First-principles data

NaAgNpSe3 [Cmcm] / r2SCAN+rVV10 shifted to the HSE06 gap / a-axis refractive index at 589 nm: 3.33 / refractive index along the b axis at 589 nm: 2.93 / n (E ∥ c, λ = 589 nm): 3.52
Ta2Pd9Au [P4/mmm] / r²SCAN / interband ε_2 at 0.5 eV: 21 / interband ε_2 at 0.75 eV: 18 / interband ε_2 at 1 eV: 37 / interband ε_2 at 1.25 eV: 37 / interband ε_2 at 1.5 eV: 36 / interband ε_2 at 2 eV: 41
Rb2PdBi2 [Cmcm] / r2SCAN+rVV10 / electron effective mass for density of states calculations: 0.79 m_e / electron effective density of states (Nc) at room temperature: 1.8e+19 cm^-3 / energy offset of the second conduction band from the first: 0.23 eV / hole effective mass: 1.3 m_e / m_h* (DOS): 3.0 m_e / VB effective density of states at room temperature: 1.3e+20 cm^-3
ScZrAu4 [P4/mmm] / r²SCAN / interband ε_2 at 3 eV: 11 / interband ε_2 at 5 eV: 13